[DFT-r2SCAN] Co6MoTa [P-6m2] (remark: metallic, and in good metals electrons carry most of the heat): electronic thermal conductivity by Wiedemann Franz at 300 K = 43 W/(m K), bulk over shear modulus = 1.99, longitudinal sound speed = 5.74 km/s, transverse sound speed = 3.15 km/s, mean sound speed = 3.51 km/s, Debye temperature = 460 K, minimum lattice thermal conductivity = 1.3 W/(m K)
[DFT-r2SCAN] CaPdCd [Pnma] (remark: metallic, and in good metals electrons carry most of the heat): electronic thermal conductivity by Wiedemann Franz at 300 K = 68 W/(m K), bulk over shear modulus = 2.94, longitudinal sound speed = 3.81 km/s, transverse sound speed = 1.85 km/s, mean sound speed = 2.07 km/s, Debye temperature = 219 K, minimum lattice thermal conductivity = 0.53 W/(m K)